DFT results

We ran r²SCAN on orthorhombic Ta$_6$Mo$_5$Sn (space group Immm) and found that its 5d orbital population per Ta atom (occupied states) is 3.9, its occupied Ta 5d band center relative to the Fermi level is -2.25 eV, its 4d orbital population per Mo atom (occupied states) is 5.3, its occupied Mo 4d band center relative to the Fermi level is -2.11 eV, its 5s orbital population per Sn atom (occupied states) is 1.2 and its occupied Sn 5s band center relative to the Fermi level is -8.84 eV.

When monoclinic CrIrBr$_6$ (space group C2) is calculated with r²SCAN+U+rVV10, the hole effective mass at 7 degrees from the crystallographic c direction is 1.8 mₑ, the effective hole mass parallel to b is 2.7 mₑ and the hole eff. mass (7° from bc-plane normal) is 3.0 mₑ.

When monoclinic InGaCrF$_6$ (space group C2) is calculated with r²SCAN+U, the hole effective mass along a direction 11° from [10−1] is 18 mₑ and the effective hole mass parallel to b is 24 mₑ.

We ran r²SCAN on ScPd5Se (space group P4/mmm) and found that its elastic shear modulus is 47.6 GPa, its E-modulus is 129 GPa, its Poisson's ratio σ is 0.35, its mass density is 9.47 g cm⁻³, its bulk modulus is 142 GPa and its A$_U$ is 0.51.

We ran r²SCAN on Ca3Cu2Ga3 (space group Cmcm) and found that its formation energy is -0.4 eV/atom.

We ran r²SCAN on rhombohedral Rh$_2$AgSn$_4$ (space group R-3m) and found that its reflectivity (450 nm) is 52 %, its reflectivity (550 nm) is 51 %, its reflectivity (633 nm) is 55 % and its reflectivity (650 nm) is 56 %.

When C12H15Cl3 (space group P-1) is calculated with r²SCAN+rVV10, the hull distance is 95 meV atom⁻¹, the E$_{coh}$ per atom is 4.54 eV/atom and the mass density is 1.53 g cm⁻³.

When triclinic C$_{26}$H$_{20}$MnN$_{10}$O$_4$S$_2$ (space group P-1) is calculated with r²SCAN+rVV10, the absolute difference between majority- and minority-spin VBM energies is 1.35 eV and the fully spin-polarised energy range at the bottom of the conduction band is 0.01 eV.

We ran r²SCAN on tetragonal SrZnGa$_2$Al (space group I-4m2) and found that its average volume per atom is 20 Å³/atom.

When HfCrAl4 (space group Pmma) is calculated with r²SCAN, the C44 is 46.4 GPa, the C55 is 57.6 GPa and the C66 is 73.4 GPa.

We ran r²SCAN on cubic TaVCrRu (space group F-43m) and found that its Ta 5d partial density of states at the Fermi level per eV per Ta atom is 0.20, its V 3d partial density of states at the Fermi level per eV per V atom is 0.27, its Cr 3d partial density of states at the Fermi level per eV per Cr atom is 0.40 and its Ru 4d partial density of states at the Fermi level per eV per Ru atom is 0.14.

When rhombohedral Na$_4$ZnCr$_3$O$_8$ (space group R-3m) is calculated with r²SCAN+U, the Cr magnetic moment is 2.30 μ_B.

When rhombohedral BaCa$_2$(PO$_4$)$_2$ (space group R-3) is calculated with r²SCAN, the conduction-band density-of-states effective mass is 6.1 mₑ, the N$_c$ at 300 K is 3.8e+20 per cm³, the CB1–CB2 separation is 0.00 eV, the hole effective mass is 6.3 mₑ, the hole DOS mass m$_{dh}$ is 14 mₑ and the VB effective density of states at 300 K is 1.3e+21 per cm³.

We ran r²SCAN on CaMg2CuAu4 (space group R-3m) and found that its real part of the dielectric constant at a wavelength of 633 nm is -18 and its absorptive part ε$_2$ of the complex permittivity for 633 nm light is 14.

We ran r²SCAN+rVV10 on orthorhombic Tl$_2$AgNbS$_4$ (space group Fddd) and found that its computed band gap is 2.1 eV.

We ran r²SCAN on monoclinic K$_2$C$_2$O$_4$·H$_2$O (space group C2/c) and found that its effective electron mass in the b direction is 4.8 mₑ, its conduction-band effective mass at 6° from [101] is 4.9 mₑ and its conduction-band effective mass at 4° from [10−1] is 11 mₑ.